DFT results

Be17Ta2 (R-3m), neutral Be vacancy (10-fold site), 38-atom cell / HISS / density of states within about 0.4 eV of the Fermi level 0.153 states/eV per atom
Sc2NiAl8 (P4/mmm), neutral Ni-on-Al antisite defect (site 3 of 3), 44-atom host supercell / DFT-HSE06 / density of states within about 0.4 eV of the Fermi level 0.254 states/eV per atom
TaW2 (P6_3/mmc) / HISS / density of states within about 0.4 eV of the Fermi level 0.483 states/eV per atom
Co6BSi2 (P-62m), neutral Si-site vacancy, 27-atom host supercell / r²SCAN+rVV10 / density of states within about 0.4 eV of the Fermi level 0.745 states/eV per atom / spin polarisation near the Fermi level -59.24 % / net spin moment of the cell 23.43 μB / largest spin moment on one atom 1.582 μB
HfSTe (P-3m1) / DFT (LDA) (remark: doubtful) / density of states within about 0.4 eV of the Fermi level 0.282 states/eV per atom
Nb2TiC3 (C2/m), O at the C position (site 1 of 2), sublattice concentration 1/18 / DFT-HSE06 / density of states within about 0.4 eV of the Fermi level 0.238 states/eV per atom
MgHf2Rh4Zn (R-3m) / TM (remark: doubtful) / density of states within about 0.4 eV of the Fermi level 0.271 states/eV per atom
Y8Si3Te3Se (R-3m), neutral Te-site vacancy, 30-atom host supercell / DFT (LDA) / density of states within about 0.4 eV of the Fermi level 0.524 states/eV per atom
awaruite (Ni3Fe), Ga at the Fe position, sublattice concentration 1/8 / r²SCAN+rVV10 / density of states within about 0.4 eV of the Fermi level 0.578 states/eV per atom / spin polarisation near the Fermi level -51.84 % / net spin moment of the cell 37.79 μB / largest spin moment on one atom 3.198 μB
HfCoGe2 (P4/nmm), Sc at the Hf position, sublattice concentration 1/8 / rev-vdW-DF2 / density of states within about 0.4 eV of the Fermi level 0.536 states/eV per atom
Zr6PdIn (Pm-3), neutral Pd-site vacancy, 32-atom host supercell / DFT-PBEsol / density of states within about 0.4 eV of the Fermi level 1.064 states/eV per atom
YPt3P (Pm), neutral Pt-site vacancy (9-fold site), 30-atom host supercell / DFT-PBEsol / density of states within about 0.4 eV of the Fermi level 0.482 states/eV per atom
Pd5Ni (R32), Ag at the Pd position (next to 3 Ni and 9 Pd), sublattice concentration 1/20 / DFT-PBEsol / density of states within about 0.4 eV of the Fermi level 1.620 states/eV per atom / spin polarisation near the Fermi level -39.16 % / net spin moment of the cell 9.46 μB / largest spin moment on one atom 0.961 μB
SrPd4In (F-43m), K at the Sr position, 25% K substitution / DFT-HSE06 (remark: doubtful) / density of states within about 0.4 eV of the Fermi level 0.356 states/eV per atom
K2LiNiF6 (Fm-3m), Sr at the K position, sublattice concentration 1/6 / DFT-PBEsol / density of states within about 0.4 eV of the Fermi level 0.371 states/eV per atom / spin polarisation near the Fermi level 10.37 % / net spin moment of the cell 4.643 μB / largest spin moment on one atom 1.789 μB
Cr3Se4 (P-1), neutral Se vacancy (4-fold site), 28-atom cell / DFT-HSE06 / density of states within about 0.4 eV of the Fermi level 0.104 states/eV per atom / net spin moment of the cell 0.000 μB / largest spin moment on one atom 3.327 μB
Nb3TiC2Sn2 (P3m1), neutral Ti-on-Nb antisite (site 3 of 3), 32-atom cell / r²SCAN+SOC / density of states within about 0.4 eV of the Fermi level 0.507 states/eV per atom
LaPd (P21/m) / HSEsol / density of states within about 0.4 eV of the Fermi level 0.606 states/eV per atom
Zr3NbFe4P4 (Pm) / mBEEF / density of states within about 0.4 eV of the Fermi level 0.591 states/eV per atom / energy of mixing from ZrFeP and NbFeP in the Pnma structure 3.671 meV/atom
Pd2S3 (Pmmn), neutral Pd-site vacancy, 30-atom host supercell / rVV10 / density of states within about 0.4 eV of the Fermi level 0.345 states/eV per atom
ZrPtIn2 (P4/mmm) / DFT-r2SCAN / density of states within about 0.4 eV of the Fermi level 0.420 states/eV per atom
TiIrP (Pnma) / PBEsol+U / density of states within about 0.4 eV of the Fermi level 0.334 states/eV per atom
Nb2AlC MAX phase (P6_3/mmc), Ge at the Nb position, sublattice concentration 1/16 / DFT-r2SCAN / density of states within about 0.4 eV of the Fermi level 0.365 states/eV per atom
Ti2OF5 (Imm2), N at the O position, sublattice concentration 1/4 / DFT-r2SCAN / density of states within about 0.4 eV of the Fermi level 0.321 states/eV per atom / spin polarisation near the Fermi level 81.51 % / net spin moment of the cell 3 μB / largest spin moment on one atom 0.406 μB
TiPt2CuAl2 (P2/m), Ag at the Pt position (12-fold site), sublattice concentration 1/12 / DFT-r2SCAN / density of states within about 0.4 eV of the Fermi level 0.429 states/eV per atom
PuRh2Si2 (I4/mmm) / DFT-PBEsol (remark: not the ground state) / density of states within about 0.4 eV of the Fermi level 1.544 states/eV per atom / spin polarisation near the Fermi level 70.62 % / largest spin moment on one atom 4.853 μB
Mg4Pt3 (R-3m) / MS0 / density of states within about 0.4 eV of the Fermi level 0.318 states/eV per atom
V6WGe (Pm-3) / DFT-r2SCAN / density of states within about 0.4 eV of the Fermi level 0.857 states/eV per atom
CuAl7 (P4/mmm), Au at the Cu position, sublattice concentration 1/4 / r²SCAN+rVV10 (remark: doubtful) / density of states within about 0.4 eV of the Fermi level 0.327 states/eV per atom
Ba2ZnSi3 (Fmmm) / DFT (LDA) / density of states within about 0.4 eV of the Fermi level 0.441 states/eV per atom
In2Ga6As6BiP (Pm) / DFT-PBEsol / density of states within about 0.4 eV of the Fermi level 0.084 states/eV per atom / energy of mixing from InGa3As3P and InGa3As3Bi in the R3m structure 12.40 meV/atom
Pt3Al (Pm-3m), Be substituting for Al, 1 in 8 / DFT (LDA) / density of states within about 0.4 eV of the Fermi level 0.628 states/eV per atom